Calculated properties

We ran DFT-LDA on CsVSe2 in C2/c (spins alternating (110) planes) (remark: doubtful: it includes the strain energy of another functional's geometry) and found that its energy relative to the ferromagnetic start is -0.54 meV per V atom. When VTeS in P2/m (spins alternating (001) planes) is calculated with r²SCAN (remark: doubtful: it includes the strain energy of another functional's geometry), the energy relative to the ferromagnetic start is 0.28 meV per V atom. When Zr2VAl3 in R-3m (spins alternating (0001) planes) is calculated with DFT-LDA (remark: doubtful: it includes the strain energy of another functional's geometry), the energy relative to the ferromagnetic start is -22.17 meV per V atom. We ran HSEsol on stibivanite (Sb2VO5) in C2/c (no spin) (remark: doubtful: it includes the strain energy of another functional's geometry) and found that its energy relative to the ferromagnetic start is 836.8 meV per V atom. When Nb2VPt in P42/mmc (spins alternating (100) planes) is calculated with r²SCAN (remark: doubtful: it includes the strain energy of another functional's geometry), the energy relative to the ferromagnetic start is 13.82 meV per V atom. When Cs2NaVClF5 in I4mm (spins alternating (101) planes) is calculated with r²SCAN (remark: doubtful: it includes the strain energy of another functional's geometry), the energy relative to the ferromagnetic start is -0.41 meV per V atom. We ran r²SCAN on AlVNb2O8 in Cm (no spin) and found that its energy relative to the ferromagnetic start is 1087 meV per V atom. When Cs2KVBr6 in Fm-3m (spins alternating (001) planes) is calculated with r²SCAN (remark: doubtful), the energy relative to the ferromagnetic start is 15.58 meV per V atom.